DFT results

Within r2SCAN, AlFeIrTa (No. 119) is found to have a DOS near EF (about ±0.4 eV) of 0.370 states/eV per atom and a largest local spin magnetic moment μ_spin of 1.910 μB.
Within r2SCAN+D3(BJ)-ATM, a vanadium substitutional on Nb in F₆Na₂Nb (No. 136) (substitution level 1/4) (remark: doubtful: the cell isn't fully relaxed) is found to have a DOS near EF (about ±0.4 eV) of 0.189 states/eV per atom, a spin polarisation near the Fermi level of 10.79 %, a total magnetic moment per cell of 0.826 μB and a largest local spin magnetic moment μ_spin of 1.456 μB.